Computed values

Crystal & Symmetry & Theory & Remark & Result \\
\hline
Ba$_3$Ir$_2$Sn$_4$ & C2/m & r2SCAN & - & volume 30 Å³ per atom \\
CsSm2CuSe4 & Cmcm & r2SCAN+rVV10 & 4f levels left out & energy above hull 0.0 meV/atom; density 6.06 g/cm³ \\
BaMnRuO6 & P312 & r2SCAN+U & - & mean electron mass 1.50 electron masses \\
Bi$_3$SbS$_6$ & Cmc2$_1$ & r2SCAN+rVV10 & - & electrons per atom (filled shells, Bi 6s) 2.0; band centre from the valence band top (filled shells, Bi 6s) -10.27 eV; electrons per atom (filled shells, Bi 6p) 2.1; electrons per atom (filled shells, Sb 5s) 1.9; band centre from the valence band top (filled shells, Sb 5s) -8.35 eV; electrons per atom (filled shells, Sb 5p) 2.4 \\
SrCu$_2$GaSi & Imm2 & r2SCAN & - & interband ε2 (0.5 eV) 20; interband ε2 (0.75 eV) 24; interband ε2 (1 eV) 16; interband ε2 (1.25 eV) 18; interband ε2 (1.5 eV) 19; interband ε2 (2 eV) 17 \\
MgTi$_{11}$O$_{20}$ & Cm & r2SCAN+U shifted to the HSE06 gap & - & refractive index at long wavelengths 2.34; electronic permittivity 5.49; refractive index at 589 nm 2.23; birefringence at long wavelengths 0.165; birefringence at 589 nm 1.023; onset of direct absorption at 1 per μm 1.54 eV \\
RhCu$_2$Sn$_4$ & R$\bar{3}$m & r2SCAN & - & permittivity at 633 nm (ε1) -6.7; permittivity at 633 nm (ε2) 24 \\
Ta$_5$B$_2$As & I4/mcm & r2SCAN & - & unscreened plasma energy of free electrons 3.42 eV; lowest plasmon 22.61 eV; sunlight absorbed by an opaque piece 44 %; daylight through a 10 nm film 23 %; width of hyperbolic range 0.00 eV; mean interband ε2 from 800 to 2500 nm 41 \\